DFT results

crystal & system & theory & remark & defect level (+1/-1) above the valence band edge of monolayer MoS₂ [eV] & transition level below conduction band of monolayer MoS2 (+1/-1) [eV] & (+1/-1) charge transition level above the a-HfO₂ VBM [eV] & depth of the (+1/-1) defect level below the conduction band edge of amorphous HfO₂ [eV] \\
\hline
Hf2=O• dangling bond near the a-HfO₂/1L MoS₂ interface & 1.2 Å into the amorphous HfO2 from interface 1 & HSE06+D3(BJ) & one site in one model; the glass itself may hold the carrier; this method missed its lab check & 0.29 & 1.83 & 1.11 & 4.44 \\